crystal, case, theory, remark, thermodynamic threshold energy at 0 K [eV]
electron ionization of gaseous SiO(OH) with neutral loss of SiO to leave OH⁺ and 2 free electrons, -, PBE0-D3(BJ)//ωB97X-D3(BJ), not checked against measurements, 15.66
gas-phase ion-pair formation e⁻ + Hf(NMe2)(OMe) → Hf(NMe2)⁺ + OCH3⁻ + e⁻, -, r2SCAN-D4//ωB97X-D3(BJ), not checked against measurements, 9.35
H⁻ production by DEA to gas-phase BHBr2 with BBr2 as the neutral fragment, -, ωB97M-V//ωB97X-D3(BJ), not checked against measurements, 3.70
production of CN⁻ plus CHF2 by dissociative attachment of a free electron to vapor-phase CHF2CN, parent molecule: difluoroacetonitrile, PBE0-D3(BJ)//ωB97X-D3(BJ), not checked against measurements, 0.97
gas-phase dissociative ionization e⁻ + BH2(OEt) → BH(OEt)⁺ + H + 2 e⁻, -, ωB97M-V//ωB97X-D3(BJ), not checked against measurements, 10.49
gas-phase dissociative electron attachment e⁻ + GeMe3Cl → GeMe3⁻ + Cl, -, CCSD(T)//ωB97X-D3(BJ), not checked against measurements, 3.24
gas-phase dissociative ionization e⁻ + WCl5(NHMe) → WCl5 + NHMe⁺ (rearranged) + 2 e⁻, -, r2SCAN-D4//ωB97X-D3(BJ), not checked against measurements, 8.51
electron-impact cracking of Mo(CF3)F5 gas to MoF5⁺ + CF3 + 2e⁻, -, B2GP-PLYP-D3(BJ)//ωB97X-D3(BJ), not checked against measurements, 10.88
gas-phase dissociative electron attachment e⁻ + MoPhF5 → MoPhF4 + F⁻, -, PBE0-D3(BJ)//ωB97X-D3(BJ), not checked against measurements, -0.30
gas-phase ion-pair formation e⁻ + SiMe2(tBu) → SiMe2⁻ + tBu⁺ + e⁻, -, ωB97M-V//ωB97X-D3(BJ), not checked against measurements, 8.44
the gas-phase ion-pair formation e⁻ + RhCp(C2Me2)(CO) → RhCp(C2Me2)⁻ + CO⁺ + e⁻, C2Me2: 2-butyne, PBE0-D3(BJ)//ωB97X-D3(BJ), not checked against measurements, 14.75
electron-impact ion-pair formation from gas-phase SiF(NCO) giving Si(NCO)⁺ and F⁻, -, PBE0-D3(BJ)//ωB97X-D3(BJ), not checked against measurements, 9.95